Computed values

r2SCAN+rVV10//rev-vdW-DF2 predicts that the reaction SiH2CH3* → SiHCH3* + H* on Si-terminated IrSi(011) (axes b < a < c) (remark: the same calculation in rev-vdW-DF2 missed its lab check; no saddle was found on the path) has an energy of the highest point on the proposed path relative to the adsorbed reactant of 0.30 eV.
r2SCAN+rVV10//rev-vdW-DF2 gives SiCl$_3$(ads) → SiCl$_2$(ads) + Cl(ads) on Si-terminated tetragonal MoSi$_2$(112) (remark: the same calculation in rev-vdW-DF2 missed its lab check) an activation energy from the adsorbed reactant of 0.30 eV.
HISS gives a Si dangling bond (back-bonded to two Ge and one O) near the HfO$_2$/SiO$_2$/Si$_{0.75}$Ge$_{0.25}$(001) interface with Si$_{0.75}$Ge$_{0.25}$ strained to Si (0.4 Å into the Si0.75Ge0.25 from interface 4, the lower (001) face of Si0.75Ge0.25 against SiO2, total charge 0, reaction: among the atoms of Si-H + HCl, a step that breaks Si-H, O-H and Hf-Cl and forms Si-Cl and H-H) (remark: one path at one site in one model; the products have a lower arrangement; not checked against measurements) an energy of the final state relative to the initial state of 1.28 eV.
transition-state theory on optB88-vdW//r2SCAN+rVV10 (no better than guessing on published processes) predicts that the initial uptake of tricarbonyl(trimethylenemethane)ruthenium after the inhibitor acetic acid (100 Pa; a full layer wherever it stays) on bare Ru(0001) versus hydroxylated monoclinic ZrO2(-111), with 4.5 bridging OH per nm² (precursor at 10 Pa) (remark: r2SCAN+rVV10 missed its lab check on sticking probabilities; first steps on ideal surfaces, not a film's selectivity; this approach missed its lab check on selectivity; uptake on Ru(0001) is rough; uptake on ZrO2 may be too low) has a decadic logarithm of the uptake rate ratio r(Ru(0001))/r(ZrO$_2$) at 150 °C of -7.2, a decadic logarithm of the uptake rate ratio r(Ru(0001))/r(ZrO$_2$) at 250 °C of -5.9 and a decadic logarithm of the uptake rate ratio r(Ru(0001))/r(ZrO$_2$) at 350 °C of -5.0.
HSE06 + one-dimensional multiphonon theory predicts that $\mathrm{S_{O}}$ in magnesia (MgO) (spin magnetic moments of 0 and 1 μB in charge states +4 and +3, respectively) (remark: one charge is never the lowest (negative U); an unsure charge correction; the carrier changes its orbital on the way; one vibration describes it poorly; from an extrapolated curve; other routes probably dominate; such values missed their lab check badly, and real capture can be far faster) has a direct MPE electron capture cross section at 300 K (initial charge +4) of 7.3e-21 cm², a direct MPE electron capture cross section at 150 K (initial charge +4) of 1.8e-21 cm², a direct MPE electron capture cross section at 450 K (initial charge +4) of 5.4e-20 cm², an electron capture coefficient C$_n$ at 300 K by direct multiphonon capture, initial charge state +4 of 1.4e-13 cm³/s and a local Arrhenius activation energy of the electron-capture cross-section σ$_n$ at about 300 K, trap charge +4 before capture of 0.10 eV.
DFT-LDA predicts that Sn-substituted Pca2₁ Hf$_{0.5}$Zr$_{0.5}$O$_2$, 18.8% of cation sites (cell and ions relaxed to zero stress, single Hf$_{13}$Zr$_{13}$Sn$_6$O$_{64}$ SQS cell) (remark: not checked against measurements) has a lattice parameter a of 5.214 Å, a lattice constant b of 4.992 Å and a cell length c of 5.024 Å.
r2SCAN with semicore states gives an O atom (bonded to 1 In, 1 Ga and 1 Zn at 1.81 to 2.12 Å) in amorphous In-Ga-Zn oxide (In:Ga:Zn = 1:1:2) (defect-free, quenched sample 4) (remark: such values missed their lab check; a learned potential made the glass) a ¹⁷O NMR quadrupolar coupling parameter C_Q of 3.69 MHz.
scalar-relativistic LDA gives an isolated pair of neutral Na and Ga atoms (lowest electronic state found, classical scattering by the repulsive part of the potential, by centre-of-mass energy) (remark: not checked against measurements) a diffusion cross-section Q⁽¹⁾ at E = 100 eV of 2.79 Å², a diffusion cross-section Q⁽¹⁾ at E = 300 eV of 1.66 Å², a diffusion cross-section Q⁽¹⁾ at E = 1000 eV of 0.792 Å² and a diffusion cross-section Q⁽¹⁾ at E = 3000 eV of 0.362 Å².
LC-ωPBE-D3(BJ)/SMD//B3LYP-D4 with no outer waters gives the aqueous conversion of [Cu(NH3)3(H2O)2]²⁺ (square pyramidal, doublet) to [Cu(NH3)3(H2O)]²⁺ (square planar, doublet) (balancing H2O in the liquid state) (remark: not checked against measurements) a ΔG⦵ at 25 °C of 4.1 kJ mol⁻¹.
r2SCAN-D4/SMD//B3LYP-D4 with no outer waters gives the reaction [TiF$_5$(H$_2$O)]²⁻ + F⁻ ⇌ [TiF$_6$]³⁻ + H$_2$O in aqueous solution (remark: the same calculation in ωB97M-V/SMD missed its lab check; the method's mean absolute error on like measurements is 8.8 log units) a log10 of the stability constant at 25 °C of 6.6.
DFT (r2SCAN) gives Sn migration by the vacancy mechanism in C54 TiSi2 in Fddd (path: the lowest for long-range travel along one line, on Ti's site, paired with a vacancy of Ti) (remark: a rival form or path lies close; not checked against measurements) a ΔP$_{min}$, lowest principal value of the transition-state elastic dipole tensor less the orientational average of the ground-state one (P > 0 for expansion) of 0.6 eV, a middle eigenvalue of ΔP = P$_{saddle}$ − ⟨P$_{ground}$ state⟩, with ⟨ ⟩ the average over orientations (positive for lattice expansion) of 8.6 eV and a ΔP$_{max}$, largest principal elastic dipole of the transition state after subtracting the orientation-averaged ground-state dipole (positive for dilatation of the crystal) of 16.5 eV.
r2SCAN+rVV10 gives Si(111), with one Cl on each top Si atom, after replacing 0.9 Cl per nm² by F (1.15 nm² cell) (remark: from a provisional projection) an initial mean ICOHP of intact Si–Si backbonds, surface Si later bonded to 1 added F of -5.52 eV and a ⟨ICOHP⟩ of intact Si–Si backbonds, after modification, surface Si with 1 added F of -5.65 eV.
transition-state theory on optB88-vdW//r2SCAN+rVV10 predicts that the reaction HfCp(OMe)3 → Hf(C5H5)(OMe)2* + OMe* (HfCp(OMe)3 = (cyclopentadienyl)trimethoxohafnium) on bare TiN(100) (1.16 nm² cell, gas at 10 Pa) (remark: r2SCAN+rVV10 missed its lab check on sticking probabilities; crowded by its periodic images; the product can fall back, so it assumes a further step that takes 1 s) has a lg(r$_{net}$ / s⁻¹) per site, competing pathways excluded, T = 150 °C of -6.8, a lg(r$_{net}$ / s⁻¹) per site, competing pathways excluded, T = 250 °C of -5.3, a lg(r$_{net}$ / s⁻¹) per site, competing pathways excluded, T = 350 °C of -4.3 and a lg(r$_{net}$ / s⁻¹) per site, competing pathways excluded, T = 450 °C of -3.6.
HSE06 on r2SCAN geometries predicts that an In atom (bonded to 6 O; 3.23 Å from the defect) at an O vacancy (charge +2; the missing O was bonded to 1 In and 2 Zn; nearest metals Zn at 2.2 Å, In at 2.6 Å, Zn at 2.9 Å, Zn at 3.2 Å and In at 3.2 Å) in a-In–Ga–Zn–O with cation ratio In:Ga:Zn = 3:1:2 (remark: such values missed their lab check, which had only other elements; a learned potential made the glass) has a C_Q (e²qQ/h) of ¹¹⁵In of 242 MHz.
RPBE//rev-vdW-DF2 gives cyclo[CCCH2CH2CHCHCH2CH] adsorbed on Rh(211) (remark: the same calculation in rev-vdW-DF2 missed its lab check) an energy of formation from CH$_4$(g) and H$_2$(g) of 9.36 eV.
r2SCAN+rVV10 predicts that a Cl atom (in Cl3Si; bonded to Si; one of 3 alike) of the adsorbed product of the step O-SiMe3* + SiCl4 → O-SiCl3* + SiMe3Cl (earlier: SiMe3(NMe2) binds at O-H and loses NMe2 as HNMe2) on α-cristobalite SiO2(101) with 4.9 single silanols per nm² (coverage 0.61 per nm²) (remark: the product may have lower forms) has an interatomic distance between bonded Cl and Si atoms of 2.03 Å and a z − z(top heavy atom of the adsorbate-free surface) of 1.8 Å.